First-principles data

Q: What does r2SCAN, averaged at 300 K give for Zn4Si4Sb3As5 (P1)?
A: The ⟨m_h*⟩ is 0.31 m_0.

Q: What does r2SCAN, averaged at 300 K give for RbTeO3 (Fm-3m)?
A: The ⟨m_h*⟩ is 0.55 m_0.

Task: estimate the a calculation of effective masses (r2SCAN on HSE06's structure, without spin-orbit coupling) result for Cd2P3Cl (C2/c).
Answer: ⟨m_h*⟩ 0.60 m_0, electron DOS mass 0.61 m_0, lightest principal electron mass 0.31 m_0, heaviest principal electron mass 0.54 m_0, interband spacing to the next-higher band at the electron band edge 1.29 eV and hole density-of-states effective mass 0.91 m_0

Task: estimate the r2SCAN+rVV10, averaged at 300 K result for CuInSi2As4 (I-4).
Answer: ⟨m_h*⟩ 0.41 m_0

Task: estimate the r2SCAN+rVV10, averaged at 300 K result for CrSI (Pmmn).
Answer: ⟨m_h*⟩ 1.52 m_0

Q: What does r2SCAN, averaged at 300 K give for Pd2SBr2 (I41/amd)?
A: The ⟨m_h*⟩ is 1.203 m_0.

Task: estimate the r2SCAN, averaged at 300 K result for RbPb2Ta3O10 (Amm2).
Answer: ⟨m_h*⟩ 0.87 m_0

Q: What does r2SCAN+rVV10, averaged at 300 K give for Na4CuAgAs2 (Pmma)?
A: The ⟨m_h*⟩ is 0.37 m_0.